Compound  Symmetry  Theory  Energy of formation [eV per atom]
Sb$_{8}$S$_{9}$  R$\bar{3}$m, no. 166  r2SCAN+rVV10  -0.2